Relaxed structures from a DFT study of these cases:
- an O vacancy with added 2 H near the interface of amorphous Al2O3 on β-Ga2O3(-201)
- an O vacancy near the interface of amorphous Al2O3 on β-Ga2O3(-201)

They can include metastable forms and reference structures, such as a clean host or a free molecule. Learned potentials proposed many of the starting structures, and made any amorphous part.

A periodic cell (Al48Ga60H2O161, charge +2), relaxed in r2SCAN:
271
Lattice="10.5862 0 0 0.3246 10.5813 0 0 0 25.3893" pbc="T T T"
Al 0.444 9.953 0.023
Ga 5.948 8.695 0.112
Ga 3.665 6.671 0.234
Ga 7.816 0.159 0.423
Ga 9.868 2.259 0.355
Ga 1.698 4.246 0.428
O 3.384 4.864 0.805
O 5.436 6.954 0.761
O 0.989 2.676 1.041
O 0.412 5.53 1.045
O 7.597 9.077 0.998
O 4.755 9.975 1.088
O 9.579 0.481 1.165
O 6.183 4.043 1.204
O 8.388 6.142 1.157
O 6.655 1.451 1.282
O 3.857 1.914 1.276
O 2.59 7.716 1.268
O 10.474 8.507 1.295
O 1.836 10.444 1.305
O 8.745 3.391 1.358
Ga 6.428 5.899 2.03
Ga 4.322 3.778 2.114
Ga 2.064 1.616 2.24
Ga 1.027 7.196 2.243
Ga 8.678 8.034 2.18
Ga 3.193 9.287 2.179
Ga 5.053 0.805 2.458
Ga 7.256 2.907 2.541
Ga 9.354 4.958 2.476
Ga 10.834 10.12 2.628
O 4.92 5.327 3.136
O 7.106 7.369 3.137
O 2.74 3.229 3.16
O 3.306 0.38 3.31
O 9.888 6.72 3.253
O 5.494 2.528 3.361
O 7.666 4.638 3.377
O 2.063 6.042 3.42
O 4.281 8.192 3.407
O 1.482 8.84 3.403
O 9.248 9.454 3.44
O 0.618 1.089 3.477
O 10.507 3.925 3.536
O 6.457 10.252 3.505
O 8.332 1.763 3.605
Ga 3.768 6.508 3.974
Ga 5.978 8.535 4.022
Ga 1.637 4.375 4.072
Ga 7.791 0.099 4.169
Ga 10.01 2.27 4.168
Ga 9.761 6.875 5.133
Ga 3.198 0.51 5.173
Ga 5.384 2.639 5.227
Ga 7.571 4.76 5.233
Ga 1.385 8.948 5.252
O 4.903 0.944 5.727
O 9.28 5.197 5.731
O 0.857 7.27 5.742
O 7.087 3.069 5.764
O 3.072 9.419 5.756
O 1.492 4.482 5.937
O 3.668 6.601 5.875
O 8.614 8.047 5.948
O 5.868 8.7 5.903
O 7.694 0.251 6.008
O 2.067 1.708 5.973
O 9.879 2.386 6.012
O 4.229 3.837 5.951
O 6.414 5.954 5.95
O 10.798 10.161 5.985
Ga 0.512 1.125 6.993
Ga 8.116 2.017 7.033
Ga 2.686 3.247 6.977
Ga 10.297 4.137 7.001
Ga 4.86 5.375 6.95
Ga 1.904 6.226 6.965
Ga 7.062 7.477 6.961
Ga 4.105 8.341 6.951
Ga 9.242 9.575 6.989
Ga 6.265 10.47 6.985
O 9.328 0.766 8.019
O 6.558 1.431 8.024
O 0.931 2.893 8.005
O 8.744 3.561 8.035
O 3.115 5.012 7.991
O 0.359 5.648 8.019
O 5.288 7.11 7.981
O 2.535 7.769 7.964
O 7.471 9.212 7.995
O 4.727 9.878 7.988
O 1.546 0.06 8.232
O 3.732 2.188 8.22
O 5.901 4.314 8.226
O 8.088 6.413 8.229
O 10.272 8.515 8.234
Ga 3.251 0.497 8.756
Ga 5.415 2.638 8.796
Ga 7.586 4.75 8.819
Ga 9.785 6.835 8.798
Ga 1.389 8.951 8.77
Ga 5.195 7.222 9.844
Ga 9.218 0.889 9.872
Ga 0.812 3.026 9.857
Ga 3.005 5.129 9.856
Ga 7.372 9.331 9.852
O 0.322 1.347 10.441
O 2.51 3.452 10.43
O 6.878 7.661 10.448
O 9.052 9.79 10.443
O 4.691 5.563 10.458
O 3.152 0.62 10.624
O 1.844 6.318 10.648
O 4.025 8.415 10.605
O 1.269 9.075 10.637
O 6.221 10.542 10.625
O 8.073 2.086 10.678
O 5.328 2.755 10.67
O 10.242 4.204 10.672
O 7.491 4.865 10.697
O 9.674 6.954 10.674
Ga 1.378 0.248 11.62
Ga 6.508 1.499 11.648
Ga 2.479 7.845 11.635
Ga 4.661 9.953 11.597
Ga 3.571 2.385 11.654
Ga 8.688 3.636 11.688
Ga 5.724 4.504 11.726
Ga 0.287 5.746 11.677
Ga 7.91 6.594 11.721
Ga 10.103 8.712 11.666
O 4.777 1.151 12.718
O 2.038 1.764 12.651
O 4.163 3.922 12.698
O 6.346 6.037 12.737
O 8.553 8.131 12.687
O 2.901 9.586 12.658
O 10.728 10.263 12.655
O 6.959 3.279 12.794
O 9.122 5.365 12.826
O 0.706 7.5 12.761
O 5.676 8.897 12.842
O 7.531 0.435 12.881
O 9.73 2.579 12.909
O 1.328 4.68 12.867
O 3.472 6.831 12.944
Ga 0.877 2.983 13.32
Ga 9.237 0.881 13.358
Ga 7.373 9.319 13.366
Ga 3.004 5.133 13.457
Ga 5.17 7.246 13.451
Al 2.816 9.705 14.417
Al 4.72 1.187 14.502
Al 6.909 3.342 14.585
Al 9.149 5.434 14.639
Al 0.588 7.601 14.556
O 4.466 10.149 14.967
O 6.338 1.72 15.073
O 0.205 5.943 15.123
O 2.179 8.211 15.142
O 1.323 0.223 15.15
O 9.087 1.007 15.23
O 0.868 2.894 15.176
O 8.57 3.785 15.228
O 7.256 9.432 15.225
O 5.711 4.485 15.318
O 2.931 5.053 15.275
O 5.318 7.347 15.309
O 10.01 8.715 15.33
O 3.603 2.29 15.365
O 8.01 6.58 15.403
Al 1.97 1.68 15.959
Al 6.389 6.076 15.994
Al 7.302 0.51 16.065
Al 9.894 2.737 16.094
Al 4.08 3.88 16.122
Al 10.525 10.304 16.136
Al 5.554 9.003 16.153
Al 1.396 5.174 16.43
Al 8.497 8.24 16.382
Al 2.343 8.293 16.939
O 5.689 0.052 17.123
O 0.072 1.371 17.121
O 10.51 4.153 17.164
O 8.798 10.016 17.154
H 7.792 1.683 17.293
O 6.75 8.049 17.321
O 3.948 9.024 17.254
O 2.619 4.127 17.402
O 1.525 6.774 17.357
O 1.043 9.447 17.434
O 2.616 1.018 17.534
O 6.723 5.396 17.6
O 9.341 7.186 17.676
O 5.024 3.461 17.793
Al 4.094 0.104 17.899
Al 1.072 0.428 18.258
Al 8.199 6.03 18.354
Al 7.855 0.389 18.625
Al 6.611 3.87 18.655
Al 0.329 7.465 18.687
Al 3.688 4.15 18.755
Al 10.188 4.14 18.888
O 8.418 4.293 18.933
Al 6.582 8.28 19.086
O 6.728 1.929 19.356
O 10.664 5.772 19.546
O 3.996 5.651 19.601
O 2.027 7.98 19.608
O 7.519 9.64 19.646
O 4.356 0.505 19.658
O 7.484 6.858 19.735
O 4.876 8.389 19.698
O 9.065 0.75 19.824
O 1.11 0.216 19.934
O 0.389 2.915 19.863
O 10.236 8.627 19.904
H 7.384 2.017 20.08
O 3.383 2.981 20.053
Al 3.516 7.255 20.108
Al 5.028 2.135 20.259
O 5.814 3.966 20.325
Al 1.161 9.152 20.848
Al 4.369 9.752 20.782
Al 10.46 1.305 20.871
Al 1.831 3.106 20.86
Al 8.992 9.637 20.866
Al 5.015 5.384 21.195
Al 0.283 5.859 21.3
Al 7.969 6.555 21.412
O 1.625 4.704 21.674
O 2.877 9.463 21.747
O 9.196 5.275 21.829
O 4.065 6.896 21.768
O 8.607 8.092 21.942
O 10.533 10.288 21.883
O 5.428 1.695 21.955
O 1.498 1.84 21.965
O 6.369 6.261 22.034
O 0.871 7.365 21.983
O 5.514 9.412 22.062
O 9.417 2.254 22.193
O 7.767 0.064 22.258
O 4.313 4.357 22.546
Al 6.126 0.165 22.735
Al 5.46 7.697 22.81
Al 8.86 3.773 22.907
Al 5.537 3.157 23.001
Al 2.682 4.796 23.121
Al 9.215 0.689 23.208
O 7.145 3.739 23.493
Al 3.082 9.448 23.55
Al 1.716 1.751 23.688
Al 0.981 7.39 23.723
Al 8.609 8.298 23.704
O 6.888 7.982 23.968
O 3.047 0.569 24.09
O 2.122 3.44 24.116
O 2.24 6.168 24.166
O 9.864 7.055 24.23
O 4.259 8.209 24.159
O 1.503 8.983 24.239
O 0.205 1.058 24.338
O 9.742 4.171 24.391
O 9.381 9.76 24.373
O 5.25 2.447 24.546
O 6.177 10.548 24.477
O 8.234 1.689 24.662
Al 4.457 0.946 25.209
Al 6.858 2.883 25.267
Al 9.588 5.674 25.298

A periodic cell (Al48Ga60H2O161, charge +2), relaxed in r2SCAN:
271
Lattice="10.5862 0 0 0.3246 10.5813 0 0 0 25.3893" pbc="T T T"
Al 0.458 9.935 0.038
Ga 5.96 8.689 0.117
Ga 3.677 6.667 0.228
Ga 7.834 0.151 0.445
Ga 9.879 2.26 0.368
Ga 1.706 4.246 0.42
O 3.394 4.859 0.802
O 5.446 6.95 0.774
O 7.601 9.073 1.015
O 1.002 2.678 1.05
O 0.419 5.526 1.052
O 4.758 9.964 1.092
O 9.591 0.479 1.186
O 6.197 4.028 1.185
O 8.392 6.14 1.167
O 6.655 1.443 1.278
O 3.867 1.908 1.265
O 2.601 7.705 1.273
O 10.484 8.5 1.309
O 1.847 10.435 1.312
O 8.786 3.389 1.399
Ga 6.446 5.895 2.03
Ga 4.332 3.773 2.106
Ga 2.074 1.612 2.237
Ga 1.038 7.187 2.243
Ga 8.688 8.028 2.189
Ga 3.203 9.279 2.179
Ga 5.061 0.802 2.45
Ga 7.267 2.905 2.525
Ga 9.37 4.952 2.486
Ga 10.843 10.115 2.639
O 4.933 5.32 3.132
O 2.756 3.222 3.164
O 7.117 7.366 3.151
O 3.316 0.38 3.308
O 9.897 6.716 3.259
O 5.503 2.528 3.353
O 7.666 4.641 3.373
O 2.073 6.038 3.425
O 4.288 8.191 3.413
O 1.492 8.836 3.408
O 0.63 1.086 3.483
O 9.256 9.449 3.453
O 6.46 10.254 3.508
O 8.332 1.764 3.61
O 10.52 3.927 3.556
Ga 3.78 6.503 3.967
Ga 5.986 8.536 4.021
Ga 1.653 4.369 4.072
Ga 7.796 0.1 4.167
Ga 10.014 2.268 4.162
Ga 9.763 6.881 5.134
Ga 3.202 0.518 5.166
Ga 5.385 2.646 5.215
Ga 7.569 4.767 5.225
Ga 1.391 8.952 5.252
O 4.904 0.954 5.728
O 9.276 5.206 5.735
O 0.857 7.278 5.747
O 7.084 3.079 5.766
O 3.075 9.43 5.761
O 4.23 3.843 5.947
O 1.498 4.489 5.938
O 3.672 6.607 5.872
O 5.87 8.708 5.904
O 7.694 0.257 6.007
O 2.071 1.715 5.969
O 9.879 2.39 6.008
O 6.415 5.961 5.952
O 8.617 8.053 5.952
O 10.802 10.166 5.984
Ga 4.859 5.381 6.946
Ga 4.109 8.349 6.947
Ga 0.515 1.133 6.985
Ga 8.116 2.024 7.025
Ga 2.688 3.253 6.973
Ga 10.299 4.143 6.992
Ga 1.909 6.232 6.959
Ga 7.062 7.486 6.958
Ga 9.244 9.585 6.985
Ga 6.266 10.479 6.98
O 9.329 0.772 8.013
O 6.56 1.437 8.027
O 0.932 2.9 7.995
O 8.745 3.566 8.032
O 3.116 5.022 7.99
O 0.361 5.656 8.014
O 5.289 7.12 7.98
O 2.539 7.776 7.965
O 7.471 9.224 7.996
O 4.732 9.884 7.993
O 1.548 0.071 8.23
O 3.73 2.197 8.22
O 5.895 4.322 8.225
O 8.085 6.425 8.229
O 10.271 8.528 8.235
Ga 3.253 0.505 8.753
Ga 5.414 2.644 8.792
Ga 7.583 4.758 8.802
Ga 9.785 6.845 8.785
Ga 1.391 8.96 8.761
Ga 0.811 3.043 9.842
Ga 5.191 7.241 9.839
Ga 7.365 9.354 9.847
Ga 9.216 0.903 9.86
Ga 2.998 5.15 9.852
O 0.319 1.366 10.429
O 2.502 3.474 10.426
O 6.872 7.684 10.449
O 9.042 9.813 10.45
O 4.683 5.585 10.458
O 3.155 0.635 10.623
O 10.242 4.238 10.633
O 1.843 6.347 10.648
O 4.03 8.433 10.616
O 1.267 9.094 10.629
O 6.224 10.558 10.648
O 8.067 2.094 10.668
O 5.316 2.765 10.669
O 7.478 4.875 10.683
O 9.668 6.982 10.662
Ga 1.375 0.269 11.605
Ga 3.566 2.406 11.648
Ga 8.692 3.655 11.643
Ga 2.476 7.871 11.636
Ga 4.659 9.972 11.61
Ga 6.506 1.52 11.658
Ga 5.711 4.517 11.715
Ga 0.282 5.771 11.658
Ga 7.904 6.615 11.701
Ga 10.102 8.733 11.653
O 2.034 1.784 12.638
O 2.888 9.605 12.65
O 4.767 1.169 12.739
O 4.145 3.95 12.692
O 6.345 6.047 12.73
O 8.557 8.144 12.7
O 10.728 10.282 12.65
O 6.939 3.262 12.77
O 9.114 5.386 12.774
O 0.68 7.537 12.767
O 7.529 0.468 12.921
O 9.747 2.619 12.852
O 1.32 4.72 12.857
O 5.688 8.912 12.857
O 3.464 6.867 12.959
Ga 9.254 0.929 13.339
Ga 0.887 3.014 13.304
Ga 5.173 7.258 13.446
Ga 7.385 9.343 13.368
Ga 2.993 5.167 13.464
Al 2.777 9.728 14.406
Al 4.655 1.186 14.519
Al 6.896 3.317 14.549
Al 9.126 5.437 14.572
Al 0.508 7.662 14.558
O 4.434 10.114 14.939
O 1.334 0.288 15.14
O 6.308 1.711 15.13
O 8.55 3.814 15.139
O 10.731 5.996 15.102
O 2.09 8.264 15.146
O 9.233 1.119 15.18
O 0.89 2.998 15.158
O 5.689 4.455 15.252
O 2.915 5.099 15.287
O 7.963 6.565 15.338
O 5.297 7.303 15.321
O 7.263 9.378 15.257
O 3.568 2.302 15.38
O 9.926 8.797 15.409
Al 1.926 1.751 16.031
Al 9.898 2.785 16.024
Al 6.361 5.99 15.952
Al 6.997 0.39 16.13
Al 4.04 3.903 16.112
Al 10.589 10.436 16.066
Al 5.429 8.934 16.183
Al 8.414 8.1 16.294
Al 1.335 5.181 16.415
Al 2.239 8.317 16.949
O 5.498 0.007 17.053
O 0.175 1.472 17.088
O 10.435 4.209 17.141
O 8.235 0.13 17.318
H 8.461 2.126 17.252
H 8.394 2.881 17.295
O 1.442 6.791 17.345
O 6.749 8.104 17.34
O 3.861 8.974 17.262
O 2.503 4.093 17.39
O 0.971 9.522 17.418
O 2.597 1.013 17.569
O 6.768 5.372 17.554
O 4.954 3.629 17.711
O 9.283 7.213 17.666
Al 4.001 0.047 17.952
Al 1.035 0.471 18.288
Al 8.191 6.011 18.38
Al 6.58 3.823 18.665
Al 3.616 4.156 18.724
Al 0.285 7.448 18.708
Al 10.178 4.13 18.887
Al 7.691 0.569 18.96
O 6.568 1.973 19.019
O 8.411 4.305 18.976
Al 6.588 8.291 19.117
O 10.64 5.771 19.547
O 3.938 5.636 19.603
O 2.009 7.983 19.587
O 4.341 0.458 19.674
O 7.479 6.859 19.745
O 4.865 8.373 19.693
O 7.467 9.654 19.76
O 0.4 2.901 19.852
O 10.22 8.616 19.918
O 1.097 0.205 19.954
O 9.068 0.732 19.961
O 3.403 2.946 20.004
Al 3.494 7.248 20.107
Al 5.11 2.105 20.178
O 5.808 3.961 20.321
Al 1.862 3.075 20.835
Al 4.372 9.725 20.807
Al 10.475 1.294 20.935
Al 1.159 9.139 20.857
Al 9.011 9.617 20.921
Al 4.998 5.364 21.181
Al 0.282 5.826 21.306
Al 7.966 6.526 21.424
O 1.631 4.673 21.657
O 9.2 5.249 21.841
O 4.062 6.882 21.763
O 2.874 9.43 21.753
O 5.472 1.66 21.901
O 10.566 10.245 21.936
O 1.519 1.826 21.963
O 6.361 6.236 22.036
O 0.878 7.334 21.98
O 8.619 8.057 21.959
O 5.515 9.383 22.082
O 7.79 0.009 22.328
O 9.464 2.229 22.255
O 4.308 4.329 22.531
Al 6.135 0.144 22.735
Al 5.463 7.668 22.818
Al 5.548 3.124 22.945
Al 8.865 3.748 22.919
Al 2.682 4.771 23.111
Al 9.234 0.666 23.247
O 7.145 3.708 23.482
Al 3.081 9.419 23.556
Al 1.721 1.733 23.69
Al 0.981 7.367 23.721
Al 8.612 8.292 23.717
O 6.893 7.96 23.979
O 3.046 0.543 24.088
O 2.121 3.422 24.116
O 2.233 6.138 24.164
O 9.867 7.043 24.238
O 4.255 8.173 24.167
O 1.509 8.954 24.253
O 0.222 1.038 24.363
O 9.735 4.158 24.41
O 9.396 9.74 24.413
O 5.241 2.42 24.502
O 6.17 10.527 24.478
O 8.245 1.682 24.686
Al 4.455 0.929 25.198
Al 6.833 2.86 25.236
Al 9.59 5.666 25.308

A periodic cell (Al48Ga60H2O161, charge +2), relaxed in r2SCAN:
271
Lattice="10.5862 0 0 0.3246 10.5813 0 0 0 25.3893" pbc="T T T"
Al 0.443 9.926 0.032
Ga 5.937 8.676 0.139
Ga 3.656 6.652 0.236
Ga 7.804 0.144 0.428
Ga 9.858 2.249 0.353
Ga 1.683 4.217 0.473
O 3.372 4.846 0.809
O 5.423 6.938 0.785
O 7.606 9.053 0.999
O 0.975 2.64 1.065
O 0.396 5.497 1.083
O 4.748 9.952 1.096
O 9.572 0.463 1.159
O 6.636 1.438 1.244
O 3.87 1.907 1.236
O 6.187 4.016 1.156
O 8.377 6.124 1.166
O 2.583 7.697 1.276
O 10.472 8.488 1.301
O 1.83 10.424 1.306
O 8.791 3.387 1.395
Ga 6.44 5.881 2.025
Ga 4.33 3.758 2.092
Ga 2.062 1.591 2.237
Ga 8.678 8.019 2.192
Ga 3.194 9.27 2.172
Ga 1.026 7.183 2.255
Ga 5.048 0.791 2.426
Ga 7.256 2.897 2.485
Ga 9.364 4.944 2.498
Ga 10.828 10.107 2.63
O 2.743 3.211 3.146
O 4.926 5.305 3.126
O 7.105 7.36 3.146
O 3.302 0.379 3.297
O 5.493 2.519 3.333
O 9.884 6.713 3.261
O 7.652 4.631 3.361
O 2.065 6.026 3.426
O 4.276 8.182 3.411
O 1.477 8.828 3.405
O 9.242 9.446 3.445
O 0.612 1.071 3.482
O 6.449 10.248 3.492
O 8.316 1.759 3.588
O 10.513 3.917 3.563
Ga 3.775 6.491 3.963
Ga 5.974 8.532 4.016
Ga 1.648 4.355 4.072
Ga 7.78 0.099 4.158
Ga 9.997 2.257 4.154
Ga 9.753 6.878 5.138
Ga 3.191 0.515 5.158
Ga 5.376 2.643 5.196
Ga 7.555 4.763 5.214
Ga 1.38 8.949 5.249
O 4.894 0.952 5.715
O 9.262 5.201 5.728
O 0.848 7.274 5.744
O 7.072 3.075 5.754
O 3.065 9.427 5.753
O 4.221 3.84 5.936
O 1.489 4.484 5.936
O 6.405 5.96 5.943
O 3.663 6.603 5.868
O 8.607 8.053 5.948
O 5.86 8.708 5.897
O 7.684 0.256 5.997
O 2.06 1.713 5.96
O 9.866 2.385 6
O 10.792 10.163 5.979
Ga 4.851 5.379 6.938
Ga 4.099 8.348 6.942
Ga 0.504 1.13 6.979
Ga 8.105 2.023 7.016
Ga 2.68 3.249 6.967
Ga 10.289 4.139 6.985
Ga 1.9 6.23 6.956
Ga 7.051 7.486 6.952
Ga 9.233 9.585 6.981
Ga 6.254 10.479 6.972
O 9.319 0.771 8.006
O 6.549 1.437 8.015
O 0.921 2.895 7.99
O 8.734 3.566 8.022
O 3.108 5.02 7.985
O 0.351 5.653 8.009
O 5.28 7.122 7.975
O 2.53 7.775 7.963
O 7.462 9.225 7.989
O 4.72 9.886 7.985
O 1.538 0.069 8.225
O 3.72 2.195 8.212
O 5.887 4.323 8.215
O 8.078 6.427 8.222
O 10.265 8.528 8.229
Ga 3.242 0.505 8.751
Ga 5.405 2.645 8.781
Ga 7.575 4.759 8.794
Ga 9.778 6.846 8.779
Ga 1.383 8.96 8.764
Ga 0.802 3.038 9.838
Ga 2.99 5.151 9.847
Ga 5.178 7.249 9.834
Ga 7.359 9.355 9.841
Ga 9.209 0.901 9.854
O 0.31 1.362 10.429
O 2.493 3.475 10.419
O 4.675 5.59 10.448
O 6.861 7.687 10.442
O 9.037 9.811 10.442
O 3.138 0.641 10.621
O 10.231 4.226 10.634
O 4.015 8.437 10.615
O 1.259 9.097 10.634
O 6.208 10.558 10.629
O 8.056 2.095 10.651
O 5.308 2.771 10.655
O 7.475 4.883 10.673
O 1.837 6.342 10.656
O 9.669 6.984 10.655
Ga 1.364 0.275 11.616
Ga 6.494 1.52 11.635
Ga 3.552 2.409 11.643
Ga 8.68 3.648 11.639
Ga 2.464 7.875 11.644
Ga 4.648 9.978 11.604
Ga 5.708 4.524 11.701
Ga 0.271 5.765 11.653
Ga 7.9 6.617 11.69
Ga 10.097 8.733 11.653
O 2.018 1.794 12.647
O 4.758 1.176 12.715
O 6.945 3.282 12.747
O 4.142 3.951 12.677
O 6.34 6.055 12.722
O 8.55 8.146 12.682
O 2.885 9.618 12.661
O 10.715 10.283 12.66
O 9.126 5.4 12.761
O 0.687 7.546 12.775
O 7.512 0.456 12.89
O 9.718 2.594 12.861
O 1.299 4.705 12.859
O 5.668 8.92 12.856
O 3.458 6.863 12.954
Ga 9.225 0.91 13.348
Ga 0.85 3.008 13.325
Ga 2.978 5.16 13.436
Ga 5.164 7.262 13.446
Ga 7.371 9.332 13.357
Al 2.79 9.757 14.42
Al 4.683 1.216 14.498
Al 6.919 3.355 14.527
Al 9.167 5.478 14.558
Al 0.552 7.675 14.573
O 4.45 10.168 14.963
O 6.321 1.743 15.063
O 8.582 3.858 15.097
O 0.188 6.008 15.114
O 1.295 0.281 15.151
O 9.051 1.045 15.221
O 0.808 2.951 15.179
O 5.701 4.495 15.222
O 2.143 8.273 15.154
O 7.287 9.417 15.24
O 3.566 2.328 15.344
O 2.91 5.087 15.258
O 8.015 6.628 15.306
O 5.338 7.347 15.314
O 9.965 8.784 15.428
Al 6.423 6.033 15.905
Al 7.247 0.496 16.01
Al 1.923 1.748 15.968
Al 9.802 2.817 16.12
Al 4.071 3.921 16.083
Al 5.534 9.002 16.167
Al 10.508 10.409 16.166
Al 8.455 8.14 16.337
Al 1.386 5.206 16.424
Al 2.314 8.342 16.95
O 5.664 0.078 17.073
O 0.095 1.447 17.123
H 7.924 2.578 17.053
O 10.5 4.214 17.171
O 6.777 8.084 17.343
O 3.937 9.041 17.257
O 8.689 10.438 17.289
O 2.632 4.173 17.404
O 6.917 5.293 17.429
O 1.5 6.814 17.351
O 1.03 9.517 17.444
O 2.628 1.061 17.527
O 5.079 3.555 17.675
O 9.312 7.19 17.692
Al 4.092 0.126 17.897
Al 6.915 3.514 18.123
Al 1.098 0.49 18.253
Al 8.229 5.953 18.391
Al 3.77 4.131 18.714
Al 0.318 7.435 18.7
Al 7.648 0.464 18.812
Al 10.234 4.117 18.908
O 8.468 4.248 18.985
O 6.608 1.923 19.091
Al 6.616 8.24 19.121
O 4.367 0.44 19.645
O 4.124 5.575 19.648
O 10.673 5.768 19.563
O 2.055 7.932 19.624
O 4.908 8.34 19.699
O 7.498 6.806 19.751
O 7.567 9.597 19.753
O 1.053 0.203 19.92
O 8.982 1.055 19.903
O 0.481 2.904 19.872
O 10.236 8.625 19.917
O 3.466 2.94 19.987
Al 3.569 7.191 20.111
Al 5.175 2.083 20.253
H 8.475 1.679 20.456
Al 1.947 3.109 20.847
Al 1.194 9.109 20.848
Al 4.403 9.715 20.795
O 5.808 3.727 20.914
Al 10.605 1.308 20.967
Al 8.993 9.448 21.009
Al 4.99 5.298 21.322
Al 0.301 5.825 21.321
Al 7.95 6.449 21.437
O 1.65 4.683 21.686
O 2.882 9.457 21.744
O 9.222 5.218 21.845
O 4.053 6.868 21.789
O 5.399 1.478 21.937
O 10.531 10.261 21.865
O 1.562 1.835 21.964
O 0.855 7.351 21.997
O 8.611 7.975 22.01
O 6.36 6.223 22.078
O 5.534 9.31 22.072
O 9.453 2.21 22.205
O 8.112 10.567 22.273
O 4.257 4.378 22.719
Al 6.13 0.07 22.752
Al 5.593 3.13 22.756
Al 5.445 7.637 22.84
Al 8.875 3.733 22.923
Al 9.215 0.646 23.238
Al 2.638 4.764 23.195
O 7.173 3.699 23.48
Al 3.077 9.414 23.555
Al 1.727 1.722 23.709
Al 0.96 7.367 23.743
Al 8.591 8.223 23.784
O 6.872 7.933 24.007
O 3.042 0.531 24.095
O 2.047 3.409 24.157
O 2.187 6.147 24.207
O 4.237 8.166 24.177
O 1.494 8.961 24.238
O 0.208 1.019 24.328
O 9.858 6.999 24.265
O 5.255 2.404 24.389
O 9.752 4.117 24.413
O 9.389 9.707 24.376
O 6.184 10.489 24.496
O 8.238 1.654 24.65
Al 4.476 0.961 25.156
Al 6.793 2.871 25.157
Al 9.58 5.615 25.328
